Simulation summary

With vdW-DF3-opt2, we obtain for RhCr in Amm2 a calculated electronic band gap of 0.0 eV.
Calculations on AlGa₂Ni₆ in C2/m with MACE-MPA-0 (machine-learned potential) yield a formation enthalpy of -0.3 eV per atom.